C3 N1 Nb4 Ru4 [No. 107] by GGA-PBEsol (remark: doubtful: the cell and its end members may not have kept one structure) → NbRuN–NbRuC mixing energy (P4/nmm endmembers as reference) -1.388 meV per atom